Computed values

* copper [Fm-3m, no. 225], arsenic atoms randomly occupying copper lattice sites, defect-to-lattice-site ratio 12.0:100: DFT-PBEsol typical As–As NN distance 2.94 Å, typical interatomic distance from arsenic to the closest copper atom 2.46 Å, typical Cu–Cu NN distance 2.50 Å